Calculated properties

formula, space group, system, functional, calculated photon energy of the first bright exciton (counted from G0W0's gap) [eV]
rhombohedral InZn₄Na₃F₁₂, No. 146, gap: G0W0, "the Bethe-Salpeter equation (on r2SCAN's bands, from G0W0's gap)", 5.65
antifluorite K₂O, -, gap: G0W0, "the Bethe-Salpeter equation (on r2SCAN's bands, from G0W0's gap)", 3.47
rhombohedral ordered In₀.₂₅Ga₀.₇₅BO₃, No. 155, gap: G0W0, "the Bethe-Salpeter equation (on r2SCAN's bands, from G0W0's gap)", 5.06